{"compound": "MgO", "space_group": "P42/mnm", "method": "PBEsol", "unit cell dimension a [Å]": 5.506, "c-axis length [Å]": 3.275, "crystallographic density D_x [g cm⁻³]": 2.697, "average nearest-neighbor distance [Å]": 1.954, "minimum first-shell coordination distance d_min of Mg [Å]": 1.954, "longest Mg–X distance (X = first-shell neighbor) [Å]": 1.998, "lab value": "MgO (periclase, Fm-3m): density = 3.57 g/cm³"}